{"compound": "RbAgZrS3", "space_group": "Cmcm, orthorhombic", "method": "DFT (r2SCAN)", "volume [Å³/atom]": 24.2}
{"compound": "TiTa2N3", "space_group": "P63/mmc, hexagonal", "system": "(10-12)-oriented surface", "method": "DFT (r2SCAN)", "work function [eV]": 4.47}